DFT results

- KTlCu2Br2Cl2 in C2: HSE06 formation energy -1.05 eV per atom